[DFT-r2SCAN] rhombohedral Li₆WO₆ (space group #148): energy spacing of the two uppermost valence bands = 0.06 eV